| Compound | Space group | Theory | Result |
|---|---|---|---|
| Cs2Li3GaO4 | Ibam, no. 72 | r2SCAN meta-GGA | Ga a-axis RMS displacement at 298 K 0.076 angstrom; root-mean-square displacement of gallium atoms along b at 298 K 0.078 angstrom; root-mean-square displacement of gallium along the c axis at 298 K 0.100 angstrom; O a-axis RMS displacement at 298 K 0.092 angstrom; root-mean-square displacement of oxygen atoms along b at 298 K 0.094 angstrom; root-mean-square displacement of oxygen along the c axis at 298 K 0.117 angstrom |
| Mg2GeSiN4 | Pmn21 | r2SCAN meta-GGA | Si a-axis RMS displacement at 298 K 0.055 angstrom; root-mean-square displacement of silicon atoms along b at 298 K 0.054 angstrom; root-mean-square displacement of silicon along the c axis at 298 K 0.054 angstrom; N a-axis RMS displacement at 298 K 0.064 angstrom; root-mean-square displacement of nitrogen atoms along b at 298 K 0.061 angstrom; root-mean-square displacement of nitrogen along the c axis at 298 K 0.064 angstrom |
| Mn2(HPO3)F2 | Pnma, no. 62 | r2SCAN+U | F a-axis RMS displacement at 298 K 0.090 angstrom; root-mean-square displacement of fluorine atoms along b at 298 K 0.135 angstrom; root-mean-square displacement of fluorine along the c axis at 298 K 0.108 angstrom |
| barium pyrovanadate | P-1, no. 2 | r2SCAN meta-GGA | O a-axis RMS displacement at 298 K 0.124 angstrom; root-mean-square displacement of oxygen atoms along b at 298 K 0.123 angstrom; root-mean-square displacement of oxygen along the c axis at 298 K 0.115 angstrom |
| YScO2S | P4mm, no. 99 | r2SCAN meta-GGA | root-mean-square displacement of yttrium along the c axis at 298 K 0.081 angstrom; u_rms of Y perpendicular to c at 298 K 0.071 angstrom; root-mean-square displacement of scandium along the c axis at 298 K 0.076 angstrom; u_rms of Sc perpendicular to c at 298 K 0.067 angstrom; root-mean-square displacement of oxygen along the c axis at 298 K 0.093 angstrom; u_rms of O perpendicular to c at 298 K 0.072 angstrom |
| Rb2MoS4 | Pnma | r2SCAN+rVV10 | Rb a-axis RMS displacement at 298 K 0.157 angstrom; root-mean-square displacement of rubidium atoms along b at 298 K 0.165 angstrom; root-mean-square displacement of rubidium along the c axis at 298 K 0.169 angstrom; Mo a-axis RMS displacement at 298 K 0.124 angstrom; root-mean-square displacement of molybdenum atoms along b at 298 K 0.120 angstrom; root-mean-square displacement of molybdenum along the c axis at 298 K 0.123 angstrom |
| ZnScAlO4 | Imma | r2SCAN meta-GGA | Al a-axis RMS displacement at 298 K 0.061 angstrom; root-mean-square displacement of aluminum atoms along b at 298 K 0.067 angstrom; root-mean-square displacement of aluminum along the c axis at 298 K 0.060 angstrom; O a-axis RMS displacement at 298 K 0.066 angstrom; root-mean-square displacement of oxygen atoms along b at 298 K 0.068 angstrom; root-mean-square displacement of oxygen along the c axis at 298 K 0.066 angstrom |
| FeIn2PuO8 | Cmmm, no. 65 | r2SCAN+U | Fe a-axis RMS displacement at 298 K 0.062 angstrom; root-mean-square displacement of iron atoms along b at 298 K 0.136 angstrom; root-mean-square displacement of iron along the c axis at 298 K 0.068 angstrom; In a-axis RMS displacement at 298 K 0.069 angstrom; root-mean-square displacement of indium atoms along b at 298 K 0.077 angstrom; root-mean-square displacement of indium along the c axis at 298 K 0.058 angstrom |
| praseodymium orthotantalate | P21/c, no. 14 | r2SCAN meta-GGA | Pr a-axis RMS displacement at 298 K 0.087 angstrom; root-mean-square displacement of praseodymium atoms along b at 298 K 0.070 angstrom; root-mean-square displacement of praseodymium along the c axis at 298 K 0.062 angstrom; Ta a-axis RMS displacement at 298 K 0.062 angstrom; root-mean-square displacement of tantalum atoms along b at 298 K 0.060 angstrom; root-mean-square displacement of tantalum along the c axis at 298 K 0.067 angstrom |
| zinc metavanadate | P-1, no. 2 | r2SCAN meta-GGA | O a-axis RMS displacement at 298 K 0.092 angstrom; root-mean-square displacement of oxygen atoms along b at 298 K 0.089 angstrom; root-mean-square displacement of oxygen along the c axis at 298 K 0.089 angstrom |
| trigonal lithium potassium sulfate | - | r2SCAN meta-GGA | root-mean-square displacement of oxygen along the c axis at 298 K 0.177 angstrom; u_rms of O perpendicular to c at 298 K 0.158 angstrom |
| GaSiAsS | P3m1, no. 156 | r2SCAN+rVV10 | root-mean-square displacement of gallium along the c axis at 298 K 0.118 angstrom; u_rms of Ga perpendicular to c at 298 K 0.096 angstrom; root-mean-square displacement of silicon along the c axis at 298 K 0.117 angstrom; u_rms of Si perpendicular to c at 298 K 0.090 angstrom; root-mean-square displacement of arsenic along the c axis at 298 K 0.118 angstrom; u_rms of As perpendicular to c at 298 K 0.089 angstrom |
| Cs2MgH4 | Pnma | r2SCAN meta-GGA | H a-axis RMS displacement at 298 K 0.233 angstrom; root-mean-square displacement of hydrogen atoms along b at 298 K 0.256 angstrom; root-mean-square displacement of hydrogen along the c axis at 298 K 0.260 angstrom |
| Ca3Mg2Cu2As4 | P-3m1, no. 164 | r2SCAN meta-GGA | root-mean-square displacement of arsenic along the c axis at 298 K 0.095 angstrom; u_rms of As perpendicular to c at 298 K 0.081 angstrom |
| NaBa4Ru3O12 | P63mc, no. 186 | r2SCAN meta-GGA | root-mean-square displacement of oxygen along the c axis at 298 K 0.095 angstrom; u_rms of O perpendicular to c at 298 K 0.096 angstrom |
| SrMnSi2O6 | C2/c | r2SCAN+U | Sr a-axis RMS displacement at 298 K 0.109 angstrom; root-mean-square displacement of strontium atoms along b at 298 K 0.074 angstrom; root-mean-square displacement of strontium along the c axis at 298 K 0.089 angstrom; Mn a-axis RMS displacement at 298 K 0.084 angstrom; root-mean-square displacement of manganese atoms along b at 298 K 0.078 angstrom; root-mean-square displacement of manganese along the c axis at 298 K 0.075 angstrom |